With r2SCAN with HSE06 band edges, we obtain for La at the Sr position (La_Sr) in triclinic N₂OSrW (space group P1, #1) (site 1a at 0.74 0.77 0.75, in equilibrium with the phases into which the crystal would decompose) a formation energy E_f of the defect with charge +1 for a Fermi level at the top of the valence band of -1.34 eV and a formation energy E_f of the defect with charge 0 for a Fermi level at the top of the valence band of 0.06 eV.